Within r2SCAN+rVV10, a bilayer of MoSSe (S-Mo-Se from the bottom) on MoSSe (Se-Mo-S from the bottom) midway between AbA BcB and AbA CaC stacking (site order bottom to top, uppercase = anion, symmetric double-gate doping, T_el = 300 K, fixed ions) (remark: not checked against measurements) is found to have an electronic free energy relative to AbA BcB stacking with 3×10¹³ electrons per cm² of 15.76 meV per unit cell. Within rev-vdW-DF2 with spin-orbit coupling, a parallel bilayer of H-MoTe2 midway between AbA BcB and AbA CaC stacking (site order bottom to top, uppercase = anion, symmetric double-gate doping, T_el = 300 K, fixed ions) (remark: not checked against measurements) is found to have an electronic free energy relative to AbA BcB stacking with 3×10¹³ electrons per cm² of 22.40 meV per unit cell.